Computed values

tantalum pentoxide [Cmmm, #65], -1.5% biaxial strain in the (001) plane / PBE / longest O bond length in the first coordination shell: 2.191 angstrom / (001) out-of-plane strain: 0.168 %
Si8TaW3 [I4/mmm, #139], +3% uniaxial strain along [001] / PBE / average Poisson strain: -0.548 %
ordered AlTe0.25Se0.25S0.5 [P3m1, #156], on the lattice of Ga4TeSeS2 / rVV10 / second-order elastic constant C33: 44.67 GPa / second-order elastic constant C44: 11.55 GPa / Hill-averaged Poisson ratio: 0.262
zinc thiogallate [P-42m, #111] / PBEsol / theoretical direct band gap: 2.067 eV